tetragonal Ba2CeMoS6 (#123)
functional: PBEsol
volume: 25 Å³/atom

monoclinic ZrBr4 (#13)
functional: r²SCAN+D3(BJ)
remark: doubtful
directionally averaged hole effective mass (harmonic mean): 1.265 m₀

orthorhombic HfNbTi2O8 (#35)
functional: MS2
remark: doubtful: it includes the strain energy of another functional's geometry
formation energy per atom: -3.2 eV atom⁻¹

rhombohedral Li2NbSbO6 (#146)
functional: AM05
remark: doubtful: it includes the strain energy of another functional's geometry
formation energy per atom: -2.0 eV atom⁻¹